Computed values

We ran PBEsol on alpha-magnesium sulfate (remark: doubtful) and found that its directional harmonic mean hole mass ⟨1/mh*⟩⁻¹ is 2.101 m0. When monoclinic hafnium oxide (P2_1/c, monoclinic) (-1.5% biaxial strain in (100), no Poisson relaxation) is calculated with optB86b-vdW (remark: doubtful), the directional harmonic mean hole mass ⟨1/mh*⟩⁻¹ is 2.529 m0. We ran PBEsol on a two-dimensional crystal of Sn2GeSe6 (both in-plane lattice constants changed by +6%) and found that its directional harmonic mean hole mass ⟨1/mh*⟩⁻¹ is 0.392 m0, its ΔE vs. the undeformed cell is 66.58 meV atom⁻¹ and its avg. in-plane σ2D (tension > 0) is 3.846 N/m. We ran RPBE on ordered ZnS0.25Te0.5Se0.25 (Pmm2, orthorhombic) and found that its directional harmonic mean hole mass ⟨1/mh*⟩⁻¹ is 0.224 m0. When ordered Hf0.25Ti0.75O2 (C2/m, monoclinic) (applied [100]–[010] shear of +2.25%) is calculated with PBEsol, the directional harmonic mean hole mass ⟨1/mh*⟩⁻¹ is 2.624 m0, the ΔE vs. the undeformed cell is 1.975 meV atom⁻¹ and the shear stress σs is 2.591 GPa. We ran LDA on TaSbO5 (Amm2, orthorhombic) and found that its directional harmonic mean hole mass ⟨1/mh*⟩⁻¹ is 2.001 m0. We ran PBE+D3(BJ) on LiBiCl4 (C2/m) (remark: doubtful) and found that its directional harmonic mean hole mass ⟨1/mh*⟩⁻¹ is 1.571 m0. When copper(I) tetrafluoroborate (Cmcm, orthorhombic) is calculated with PBE (remark: doubtful), the directional harmonic mean hole mass ⟨1/mh*⟩⁻¹ is 8.003 m0. When YSc2AlN4 (C2, monoclinic) is calculated with WC (remark: doubtful: the gap is so narrow that the bands may be inverted), the directional harmonic mean hole mass ⟨1/mh*⟩⁻¹ is 0.368 m0. We ran PBE on LiNbO3 (C2/m) and found that its directional harmonic mean hole mass ⟨1/mh*⟩⁻¹ is 1.657 m0. We ran PBE+U on BaAl2TiO6 (R32) and found that its directional harmonic mean hole mass ⟨1/mh*⟩⁻¹ is 1.075 m0. When ordered Mg0.5Zn0.5O (P-4m2, tetragonal) (-2.4% biaxial strain in (110), no Poisson relaxation) is calculated with PBE+D3(BJ), the directional harmonic mean hole mass ⟨1/mh*⟩⁻¹ is 0.848 m0, the ΔE vs. the undeformed cell is 12.76 meV atom⁻¹ and the average in-plane stress (tensile positive) is -7.141 GPa. We ran PBEsol+U on pre-perovskite PbTiO3 (I4/m) and found that its directional harmonic mean hole mass ⟨1/mh*⟩⁻¹ is 1.326 m0. When hafnium silicate (C222_1, orthorhombic) is calculated with PBE (remark: doubtful), the directional harmonic mean hole mass ⟨1/mh*⟩⁻¹ is 2.886 m0. We ran PBE on MgZn5S6 (Cm, monoclinic) (under 8 GPa) and found that its directional harmonic mean hole mass ⟨1/mh*⟩⁻¹ is 0.510 m0. When ordered Zr0.6Hf0.4O2 (C2/m, monoclinic) is calculated with SCAN (remark: doubtful), the directional harmonic mean hole mass ⟨1/mh*⟩⁻¹ is 0.709 m0.